Computed values

Formula	Space group	Case	Functional	Frequency below which heat is carried in 100 nm grains (50%) [cm-1]	Frequency below which heat is carried in 100 nm grains (90%) [cm-1]
BaZnP2O7	P-1	at 600 K	DFT-r2SCAN	56	928
Ba2Pd(PO4)2	C2/m	at a temperature of 300 K	DFT-r2SCAN	56	223
NiSeO3	Pnma	at a temperature of 600 K	r2SCAN+U	92	258
YPS4	I41/acd	at a temperature of 300 K	DFT-r2SCAN	42	104
Sr2Sn3O8	P63mc	at 600 K	DFT-r2SCAN	57	232
CuMg(SO4)2	P21/c	at a temperature of 600 K	DFT-r2SCAN	70	261
NiBr2	R-3m	at a temperature of 600 K	r2SCAN+U+rVV10	72	116
betaII-Li2MnSiO4	-	at a temperature of 300 K	r2SCAN+U	93	230
Sr2CaP4	Fdd2	at a temperature of 300 K	r2SCAN+rVV10	53	119
Sr3AgSbO6	R-3c	at a temperature of 300 K	DFT-r2SCAN	77	225
half-Heusler LiAlGe	-	at a temperature of 300 K	DFT-r2SCAN	108	258
CsTiF4	P4/nmm	at 300 K	r2SCAN+U	254	389
SrCuCrS3	P21/m	at a temperature of 600 K	DFT-r2SCAN	51	192
Cs2GeCl6	Fm-3m	at 300 K	r2SCAN+rVV10	37	78
CaCd2P2	P-3m1	at a temperature of 300 K	DFT-r2SCAN	56	168
Hf2RuPdSb2	I-42d	at a temperature of 300 K	DFT-r2SCAN	76	143
K2AuP	Cmcm	at 300 K	r2SCAN+rVV10	42	136
EuHCl	P4/nmm	at a temperature of 300 K	DFT-r2SCAN	68	115
MgAuF5	P-1	at a temperature of 300 K	DFT-r2SCAN	65	346
SrCa4(PO4)3F	P63	at 300 K	DFT-r2SCAN	65	227
CaMg2TeO6	R3	at 300 K	DFT-r2SCAN	95	225
Fe2GeS4	Pnma	at 600 K	DFT-r2SCAN	55	127
CdSiSb2	I-42d	at a temperature of 300 K	r2SCAN+rVV10	49	116
LaHO	P4/nmm	at a temperature of 600 K	DFT-r2SCAN	67	136